Task: estimate the harmonic transition-state theory on rev-vdW-DF2 result for SiHCl3(ads) → SiHCl2(ads) + Cl(ads) on Si-terminated CoSi2(111), iPr-amd-precovered at 1.3 nm⁻² (1.49 nm² cell, iPr-amd: N,N'-diisopropylacetamidinate) (remark: this method missed its lab check on clean surfaces' barriers).
Answer: log10 of the forward rate constant in s⁻¹ at 200 °C 2.1, log10 of the forward rate constant in s⁻¹ at 300 °C 3.8, log10 of the forward rate constant in s⁻¹ at 400 °C 5.0, log10 of the backward rate constant in site⁻¹ s⁻¹ at 300 °C and unit coverages -4.4 and log10(sr) at 300 °C, with sr the reactive sticking coefficient without blocking by the layer -9.0